Zr2CoAs (P21/m, no. 11), (10-1) face by r2SCAN → adsorption energy of intact H2 (r²SCAN) -0.27 eV